Calculations on CdPdCs₂Br₆ (No. 139) with HSE06 yield a volume of 35.6 Å³ per atom.
Calculations on AlTa₅ (No. 65) (+2.25% uniaxial strain along [010]) with r²SCAN-L yield a density of states within about 0.2 eV of the Fermi level of 0.998 states/eV per atom.